MoReS3Se (space group #6) by rVV10 -> D(E) averaged from about 0.2 eV below to about 0.2 eV above EF 0.533 states/eV per atom
strontium zirconium ruthenium oxide Sr2ZrRuO6 (space group #87) by MS2 -> D(E) averaged from about 0.2 eV below to about 0.2 eV above EF 0.272 states/eV per atom, near-EF spin polarization -100 %, highest spin moment of any atom 1.418 μ_B
Ti2NbC2N (space group #107), -4.5% uniaxial strain along [100] by LAK -> D(E) averaged from about 0.2 eV below to about 0.2 eV above EF 0.297 states/eV per atom
W2Si3C5 (space group #156) by DFT (LDA) -> D(E) averaged from about 0.2 eV below to about 0.2 eV above EF 0.354 states/eV per atom
Pd6GeSi2 (space group #174), +2% uniaxial strain along [0001] by PBE+SOC (remark: doubtful: the k-mesh, or the interpolation on it, may be too coarse) -> D(E) averaged from about 0.2 eV below to about 0.2 eV above EF 0.219 states/eV per atom
CoAuAs4 (space group C2/m) by DFT (LDA) -> D(E) averaged from about 0.2 eV below to about 0.2 eV above EF 0.542 states/eV per atom
LaPd2Ge2 (space group I4/mmm), +4.5% shear strain between [100] and [001] by DFT (r2SCAN) -> D(E) averaged from about 0.2 eV below to about 0.2 eV above EF 0.508 states/eV per atom, strain energy 6.552 meV atom⁻¹, tangential stress 2.372 GPa
Heusler Ru2HfSn (space group #225) by AM05 -> D(E) averaged from about 0.2 eV below to about 0.2 eV above EF 0.115 states/eV per atom, Voigt–Reuss–Hill shear modulus 121.8 GPa, E_VRH 308.3 GPa, elastic stiffness coefficient c11 376.7 GPa, elastic stiffness coefficient c12 139.9 GPa, elastic stiffness coefficient c44 124.2 GPa
zirconium iron boride Zr2FeB2 (space group #127), +2.4% shear strain between [001] and [100] by WC -> D(E) averaged from about 0.2 eV below to about 0.2 eV above EF 0.380 states/eV per atom, near-EF spin polarization -0.74 %, highest spin moment of any atom 0.424 μ_B
zirconium sulfide ZrS2 (space group #225) by DFT-PBE (remark: doubtful) -> D(E) averaged from about 0.2 eV below to about 0.2 eV above EF 0.167 states/eV per atom
L10 NiCu (space group P4/mmm), +1% uniaxial strain along [110] by rSCAN (remark: doubtful) -> D(E) averaged from about 0.2 eV below to about 0.2 eV above EF 0.980 states/eV per atom
PbSi2C2Sn (space group #44) by DFT-PBE -> D(E) averaged from about 0.2 eV below to about 0.2 eV above EF 0.191 states/eV per atom
CoFe intermetallic (space group #221) by AM05 -> D(E) averaged from about 0.2 eV below to about 0.2 eV above EF 0.754 states/eV per atom, average Fermi velocity 3.281 10⁵ m/s, near-EF spin polarization -63.09 %, Voigt–Reuss–Hill shear modulus 107.3 GPa, E_VRH 278.2 GPa, elastic stiffness coefficient c11 311.1 GPa
TiW (space group Pm-3m), +1.2% uniaxial strain along [111] by PW91 -> D(E) averaged from about 0.2 eV below to about 0.2 eV above EF 1.696 states/eV per atom, average Fermi velocity 4.389 10⁵ m/s
manganese vanadium phosphide MnVP2 (space group #31), -3% uniaxial strain along [100] by RPBE -> D(E) averaged from about 0.2 eV below to about 0.2 eV above EF 0.803 states/eV per atom
L12 Pd3Fe (space group Pm-3m) by LDA (VWN) -> D(E) averaged from about 0.2 eV below to about 0.2 eV above EF 1.000 states/eV per atom, average Fermi velocity 2.769 10⁵ m/s, near-EF spin polarization -47.70 %, highest spin moment of any atom 3.251 μ_B [measured: ordered moment = 2.72 μB (Cu3Au type, for Fe, ordered state)]